First-principles data

Ni3Se4O10Cl2 (C2/m), Ga substituting for Se, 1 in 8 by r2SCAN+rVV10 (remark: not the ground state; doubtful: it includes the strain energy of another functional's geometry) -> substitution energy E_sub -0.78 eV
NiTa2S6, neutral missing S atom (v_{S}) (next to 1 Ni and 2 Ta) in a sheet, 27-atom supercell, referenced to the pure elements by PET-OMat-S (machine-learned potential) -> E_form 2.13 eV
Si2GeSn (P3m1), neutral Sn vacancy (next to 4 Si), 36-atom cell by r²SCAN -> average outward breathing displacement of the defect's nearest neighbours -0.678 Å, largest host-atom relaxation distance 0.727 Å
Y3IrNi2Al3 (P-62m) by GGA-PBEsol (remark: without LO-TO splitting) -> highest phonon wavenumber at q = 0 (without LO–TO splitting) 325 cm-1
TiNbSn4 (I4/mcm), Mo substituting for Nb, 1 in 4 by GGA-PBEsol -> substitution energy E_sub 0.14 eV
half-Heusler YbNiSb, Cu incorporated on the Ni sublattice (Cu_{Ni}), 1/8 substitution by PET-OMat-S (machine-learned potential) -> substitution energy E_sub 0.86 eV
NiC2N2S2 (C2/m) by DFT-LDA -> E_f 0.14 eV/atom; vs observed: formation enthalpy 22.8 kcal/mol (298 K)
Hf2TiS2Se4 (P-1) by HSE06+D3(BJ) -> calculated energy gap 0.81 eV
Cs2UO2Cl4 (C2/m) by DD-r2SCANH -> calculated width of the largest electronic gap close to E_F 6.345 eV, calculated HOMO-LUMO gap 6.345 eV
TiPtAu (I4mm) by PET-MAD-S 1.6 (machine-learned potential) -> bulk modulus 158 GPa
Ga3BP4 (P-4m2), Cd substituting for Ga (site 2 of 2), 1 in 12 by GGA-PBEsol (remark: doubtful) -> total spin moment per cell 0.254 Bohr magnetons, maximum site-projected spin moment 0.029 Bohr magnetons
Ag3MnF7 (Cm) by HSE03 -> magnetic moment 0.27 μ_B/atom
ordered TiTa0.5Nb0.5O4 (001) surface (Immm), d_slab = 10.1 Å by GGA-PBEsol -> magnetic moment 0.11 μ_B/atom
PrCd2 (P6/mmm), (10-10) surface, 8.8 Å film by PBEsol+U+SOC -> magnetic moment 1.01 μ_B/atom
Fe2IrRh6 (C2/m) by GGA-PBEsol (remark: without LO-TO splitting) -> highest phonon wavenumber at q = 0 (without LO–TO splitting) 258 cm-1
Y2Pt3CuGe4 (P-4m2), neutral missing Ge atom (v_{Ge}) (site 1 of 3), 30-atom supercell, referenced to the pure elements by mBEEF (remark: doubtful: it includes the strain energy of another functional's geometry) -> E_form 1.38 eV
FePd9Ag2 (P4/mmm), neutral H interstitial, 24-atom cell by MS0 -> density of states N(E) averaged over approximately E_F ± 0.4 eV 0.779 states/eV per atom, spin polarisation of the electronic states near the Fermi level -22.35 %, total spin moment per cell 11.2 Bohr magnetons, maximum site-projected spin moment 3.483 Bohr magnetons
Mo2S3Te (Pmc21), neutral S vacancy (site 3 of 3), 24-atom cell, from the pure elements by DFT-LDA (remark: doubtful: it includes the strain energy of another functional's geometry) -> E_form 3.56 eV
Mg2LaPt (Cmcm) by r²SCAN -> E_f -0.75 eV/atom
GeSH2 (Cm), neutral missing H atom (v_{H}) (site 1 of 2), calculated in a cell of 36 atoms by rVV10 -> total spin moment per cell 1 Bohr magnetons, maximum site-projected spin moment 0.239 Bohr magnetons
Hf5Ga2Sb (Fmmm) by GGA-PBEsol -> density of states N(E) averaged over approximately E_F ± 0.4 eV 0.960 states/eV per atom
Li3Tl2Br5 (010) surface (C2/m), d_slab = 6.3 Å by GAM (remark: doubtful: it includes the strain energy of another functional's geometry) -> surface energy 0.19 J m-2
Y2CoAl (P4/mmm), Sn incorporated on the Al sublattice (Sn_{Al}), 1/8 substitution by HSE -> density of states N(E) averaged over approximately E_F ± 0.4 eV 0.375 states/eV per atom, spin polarisation of the electronic states near the Fermi level 19.37 %, total spin moment per cell 8.28 Bohr magnetons, maximum site-projected spin moment 1.816 Bohr magnetons
Y2Au2In (P4/mbm), neutral missing Au atom (v_{Au}), 30-atom supercell, referenced to the pure elements by r²SCAN -> E_form 1.81 eV
PtPd2Ni4 (R3m) by GGA-PBEsol -> lattice constant a 2.642 Å, lattice constant c 43.51 Å
ordered Ag2HgSi0.5Ge0.5STe3 (Cm) by PET-OMat-S (machine-learned potential) -> E_f -0.15 eV/atom
TaNb2ReS8 (Imm2), neutral Re-on-S antisite (site 2 of 4), 24-atom cell, from the pure elements by HSE (remark: doubtful: it includes the strain energy of another functional's geometry) -> E_form 4.26 eV
InN (F-43m) by HSE -> calculated width of the largest electronic gap close to E_F 0.528 eV, calculated HOMO-LUMO gap 0.528 eV; vs observed: band gap 0.61 eV (zincblende, direct)
NbCr2 (I4_1/amd) by DFT-LDA -> density of states N(E) averaged over approximately E_F ± 0.4 eV 1.168 states/eV per atom
ScRhSi3 (Cmmm) by r2SCAN+rVV10 (remark: doubtful: it includes the strain energy of another functional's geometry) -> E_f -0.69 eV/atom
SrCaCuSb (I-4m2) by SevenNet-l3i5+D3(BJ) (machine-learned potential) -> Voigt–Reuss–Hill shear modulus 12.07 GPa, Young's modulus (Voigt–Reuss–Hill average) 33.26 GPa, mixing energy relative to Sr2CuSb and Ca2CuSb in the Fm-3m structure 19.52 meV/atom, polycrystalline Poisson's ratio ν (Hill average) 0.377, aggregate compressional wave velocity V_P 3.557 km/s, polycrystalline transverse sound velocity 1.579 km/s
Ca5MgSe6 (P-62m) by MS1 -> cell volume per atom 31.4 Å3/atom